compound & case & method & remark & work function of the uncoated surface [eV] \\
\hline
bare Cu(111) substrate & ordered monolayer of the alkyne C6H10 (R-C≡CH → RCC* + ½ H2, R = butyl), molecular coverage 5.21 nm⁻², 2 per periodic cell & optB88-vdW on rev-vdW-DF2 geometries & not checked against measurements; noisy by about 0.05 eV & 5.08 \\
bare Mo(110) substrate & ordered monolayer of the amine C18H39N (R-NH2 → RNH2*, R = octadecyl), molecular coverage 3.58 nm⁻², 1 per periodic cell & optB88-vdW on rev-vdW-DF2 geometries & not checked against measurements; noisy by about 0.05 eV & 4.84 \\
bare W(110) substrate & ordered monolayer of the carboxylic acid C3H6O2 (R-COOH → RCOO* + ½ H2, R = ethyl), molecular coverage 4.04 nm⁻², 2 per periodic cell & optB88-vdW on rev-vdW-DF2 geometries & not checked against measurements; noisy by about 0.05 eV & 5.07 \\